Computed values

1. alpha-Ta<sub>3</sub>P: DFT-r2SCAN net magnetic moment μ 0.0 Bohr magnetons per atom
2. La3PBr3 (space group I4132), (100) surface: DFT-r2SCAN (remark: on (100), nearest to Br) r2SCAN H<sub>2</sub>(g) dissociative chemisorption barrier 0.387 eV
3. tetragonal BaTe<sub>2</sub> (space group I4/mcm): r2SCAN+rVV10 V/N 39 Å3/atom
4. orthorhombic InAl<sub>2</sub>N<sub>3</sub> (space group Cmc2<sub>1</sub>), (010) slab: r2SCAN+rVV10 surface energy γ 2.2 J/m²
5. cubic SrCa<sub>3</sub>O<sub>4</sub> (space group Pm-3m): DFT-HSE06 computed band gap 5.0 eV
6. tetragonal MgPt<sub>2</sub>Al (space group P4/mmm), (001) slab: DFT-r2SCAN surface energy γ 1.5 J/m²
7. wurtzite MgTe, (11-20) slab: the study of adsorption in HSE06+D4 (starting from r2SCAN's structures) adsorption energy ΔE_H calculated with HSE06+D4 1.64 eV
8. orthorhombic AgHgBr<sub>3</sub> (space group Cmc2<sub>1</sub>): r2SCAN+D4 net magnetic moment μ 0.0 Bohr magnetons per atom
9. triclinic PbZn<sub>15</sub>Ta<sub>8</sub>N<sub>24</sub> (space group P1): r2SCANh net magnetic moment μ 0.0 Bohr magnetons per atom
10. hexagonal InHf<sub>3</sub>N<sub>2</sub> (space group P6<sub>3</sub>/mmc), Vac<sub>N</sub><sup>0</sup> center: DFT-r2SCAN change in total supercell magnetisation on introducing a vacancy 0.00 Bohr magnetons
11. triclinic LiMnSi<sub>2</sub>O<sub>6</sub> (space group P-1): r2SCAN+U O vacancy formation energy E<sub>vac</sub> at the surface 4.53 eV
12. monoclinic N<sub>6</sub>S<sub>5</sub> (space group C2/c), (22-1) slab: r2SCAN+rVV10 surface energy γ 0.2 J/m²
13. rhombohedral BiScTe<sub>3</sub> (space group R3m), Vac<sub>Bi</sub><sup>0</sup> center: DFT-r2SCAN change in total supercell magnetisation on introducing a vacancy 0.00 Bohr magnetons
14. rhombohedral LiSr<sub>2</sub>Rh (space group R3m): r2SCAN+rVV10 modulus of rigidity (G) 11 GPa, Young modulus 28 GPa
15. Sr2Pd2Bi3 (space group Cmcm): r2SCAN+rVV10 (remark: with most of the surface rearranged) elongation of the equilibrium crystal habit 1.15, equilibrium crystal shape (ECS) flatness 1.125, weighted surface energy of the Wulff shape 0.64 J/m², E<sub>f</sub> of a 5 nm nanoparticle -0.564 eV per atom, equilibrium morphology sphericity 0.95
16. orthorhombic Cu<sub>4</sub>Te<sub>3</sub>Se (space group Pmn2<sub>1</sub>), Vac<sub>Cu</sub><sup>0</sup> center: DFT-r2SCAN change in total supercell magnetisation on introducing a vacancy 0.00 Bohr magnetons
17. orthorhombic CoRhAs (space group Pnma): r2SCAN, harmonic lowest Γ-point optical phonon frequency (r2SCAN, negative if imaginary) 75 cm^-1, highest zone-centre mode frequency from r²SCAN, neglecting LO–TO splitting 308 cm^-1, minimum r2SCAN phonon frequency at cell-doubling zone-boundary points (negative if imaginary) 47 cm^-1, r2SCAN most negative phonon frequency (0 if no imaginary modes) 0 cm^-1, r²SCAN maximum phonon frequency ω<sub>max</sub> 308 cm^-1, avg. phonon freq. (DFT, r2SCAN) 176 cm^-1
18. triclinic Ga<sub>3</sub>AlO<sub>6</sub> (space group P-1), H<sub>i</sub> center: r2SCAN, against HSE06's band edges E<sub>C</sub> − E<sub>D</sub> 0.40 eV, E<sub>A</sub> − E<sub>V</sub> 4.23 eV, deepest defect transition level, from the nearer of the VBM and CBM 0.40 eV, defect formation energy of the +1 hydrogen interstitial at the valence band edge with respect to gaseous H<sub>2</sub> -2.06 eV
19. monoclinic LiTl<sub>3</sub>O<sub>2</sub> (space group C2/m): DFT-HSE06 computed direct band gap 1.52 eV
20. Mg2NbN3 (space group Cmcm): HSE06+D3 computed direct band gap 2.80 eV, bandgap calculated with spin–orbit coupling (SOC) 2.71 eV, theoretical density 4.31 g/cm³, energy above the convex hull of competing phases 67 meV atom⁻¹
21. Ti3W2Re3 (space group Immm), (001) surface: DFT-r2SCAN (remark: on the first side of (001), next to Re and Ti) r2SCAN energy of H<sub>2</sub>O fragments coadsorbed on neighboring sites -3.15 eV
22. hexagonal Sc<sub>5</sub>Ge<sub>3</sub> (space group P6<sub>3</sub>/mcm): r2SCAN+rVV10 theoretical density 4.61 g/cm³, energy above the convex hull of competing phases -100 meV atom⁻¹, atomisation energy per atom 5.10 eV per atom, electronic DOS g(E<sub>F</sub>) 0.54 per eV per atom
23. trigonal Ba<sub>3</sub>ZrNb<sub>2</sub>O<sub>9</sub> (space group P-3m1): DFT-HSE06 computed band gap 0.0 eV
24. Mn3Co8Si5 (space group Pm-3m), dilute Pd solute: DFT-r2SCAN heat of solution of palladium on the cobalt sublattice 0.00 eV, enthalpy of solution of Pd substituting for Co at the solubility limit 0.83 eV, volume change per Pd atom substituting for Co 7.6 Å3